DFT results

Calculations on a tin–nitrogen defect pair (SnSi–NSi) in diamond cubic Si (charge 0, spin 1/2, about C3v symmetry, nucleus: Si with 3 Si at 2.33 to 2.34 Å and 1 Sn at 2.54 Å, 2.54 Å from the atom with the most spin, mean of 3 alike) with r²SCAN on HSE06 geometries (remark: the isotropic part lacks core polarization) yield a Fermi-contact hyperfine coupling a for silicon-29 of -3.80 MHz and an anisotropic ²⁹Si hyperfine constant b (A∥ = a + 2b) of -2.94 MHz.

Calculations on a vacancy of C next to a vacancy of Si in 4H-SiC (space group P63mc) (4H polytype, charge -1, spin 1/2, on the quasi-cubic site of C and the quasi-cubic site of Si, about Cs symmetry, nucleus: Si with 4 C at 1.78 to 1.91 Å, 3.69 Å from the atom with the most spin, mean of 2 alike) with HSE06 (remark: the isotropic part lacks core polarization) yield a Fermi-contact hyperfine coupling a for silicon-29 of 4.97 MHz and an anisotropic ²⁹Si hyperfine constant b (A∥ = a + 2b) of -0.27 MHz.

Calculations on carbon incorporated on the oxygen sublattice (CO) in alpha-quartz SiO2 (space group #154) (charge 0, spin 1, about C1 symmetry, nucleus: Si with 3 O at 1.61 to 1.62 Å and 1 C at 1.79 Å, 1.79 Å from the atom with the most spin, the higher in isotropic coupling's size of 2 such) with HSE06 (remark: the isotropic part lacks core polarization) yield a Fermi-contact hyperfine coupling a for silicon-29 of 31.0 MHz and an anisotropic ²⁹Si hyperfine constant b (A∥ = a + 2b) of 1.82 MHz.

With DD-PBE0 on HSE06 geometries, we obtain for copper incorporated on the silicon sublattice (CuSi) in zinc-blende SiGe (space group #216) (an ordered alloy, charge -2, spin 1/2, about Cs symmetry, nucleus: Si with 4 Ge at 2.41 Å, 2.41 Å from the atom with the most spin, mean of 2 alike) (remark: the isotropic part lacks core polarization) a Fermi-contact hyperfine coupling a for silicon-29 of -13.9 MHz and an anisotropic ²⁹Si hyperfine constant b (A∥ = a + 2b) of -3.09 MHz.

Calculations on a carbon–boron defect pair (CN–BSi) in β-Si3N4 (charge -1, spin 1/2, on the N site with 3 Si at a mean 1.73 Å, about Cs symmetry, nucleus: Si with 3 N at 1.74 to 1.76 Å and 1 C at 1.82 Å, 1.82 Å from the atom with the most spin, mean of 2 alike) with DD-PBE0 on HSE06 geometries (remark: the isotropic part lacks core polarization) yield a Fermi-contact hyperfine coupling a for silicon-29 of 42.9 MHz and an anisotropic ²⁹Si hyperfine constant b (A∥ = a + 2b) of -2.07 MHz.